First-principles data

We ran r²SCAN shifted to the HSE06 gap on MgGa<sub>2</sub>S<sub>4</sub> (magnesium gallium sulfide) (P-42m, #111) and found that its refractive index in the long-wavelength limit is 2.21, its electronic dielectric constant is 4.90, its index of refraction n for 589 nm light is 2.30, its static electronic birefringence is 0.013, its optical anisotropy Δn (589 nm) is 0.018 and its reciprocal dispersive power is 19.
When BiPtTeO6 (P-31c) is calculated with DFT-r2SCAN, the ε″ (interband, 0.5 eV) is 10, the ε″ (interband, 0.75 eV) is 13, the ε″ (interband, 1 eV) is 7.1, the ε″ (interband, 1.25 eV) is 4.3, the ε″ (interband, 1.5 eV) is 0.58 and the ε″ (interband, 2 eV) is 0.06.
When B1 La1 S3 (P2<sub>1</sub>/m, #11) is calculated with DFT-r2SCAN, the electron effective mass is 1.10 m_e.
We ran DFT-r2SCAN on InNb3S6 (P63/mcm) and found that its indium 5s density of states at the Fermi energy per eV per indium atom is 0.55, its indium 5p density of states at the Fermi energy per eV per indium atom is 0.026, its niobium 4d density of states at the Fermi energy per eV per niobium atom is 0.77 and its sulfur 3p density of states at the Fermi energy per eV per sulfur atom is 0.077.
When barium zinc gallium phosphide (BaZn<sub>2</sub>GaP) (I4mm, #107) is calculated with DFT-r2SCAN, the V<sub>zz</sub> at the P nucleus is 3.37 ×10²¹ V/m² and the (V<sub>xx</sub> − V<sub>yy</sub>)/V<sub>zz</sub> at the P site is 0.00.
We ran r²SCAN+rVV10 on C<sub>16</sub>H<sub>8</sub>In<sub>2</sub>O<sub>10</sub> (I4<sub>1</sub>22, #98) and found that its computed direct gap E<sub>g</sub>^dir is 3.68 eV.
We ran DFT-r2SCAN on NpRh3Zn2 (P-3m1) and found that its ε″ (interband, 0.5 eV) is 55, its ε″ (interband, 0.75 eV) is 36, its ε″ (interband, 1 eV) is 36, its ε″ (interband, 1.25 eV) is 32, its ε″ (interband, 1.5 eV) is 24 and its ε″ (interband, 2 eV) is 26.
We ran DFT-r2SCAN on Sr2RhInN (P4/mmm) and found that its absorption cross section per particle volume (C<sub>abs</sub>/V) for a small sphere immersed in water, 400 to 700 nm is 33 μm²/μm³ and its absorption cross section per particle volume (C<sub>abs</sub>/V) for a small sphere immersed in water, 700 to 1350 nm is 7.3 μm²/μm³.
We ran DFT-r2SCAN on intermetallic Sc<sub>8</sub>Co<sub>2</sub>Sn (C2/m, #12) and found that its magnetization M is 0.00 μ_B/atom.
We ran DFT-r2SCAN on PaCuPO (P4/nmm) and found that its magnitude of the spin contribution to the protactinium magnetic moment in the presence of SOC is 0.48 Bohr magnetons and its net μ<sub>spin</sub> (SOC) is 0.72 μB per formula unit.
We ran DFT-r2SCAN on intermetallic IrCu<sub>3</sub> (P4/nmm, #129) and found that its bulk resistivity times mean free path along the axis where the product is largest is 15.1 ×10⁻¹⁶ Ω m².
We ran DFT-r2SCAN on calcium tantalum iridium silicide (Ca<sub>2</sub>TaIr<sub>4</sub>Si<sub>3</sub>) (P-4m2, #115) and found that its G is 61.9 GPa, its Young's modulus (Y) is 165 GPa, its Poisson's coefficient ν is 0.33, its mass density is 10.6 g/cm^3, its bulk modulus (K) is 161 GPa and its elastic anisotropy (universal index) is 0.67.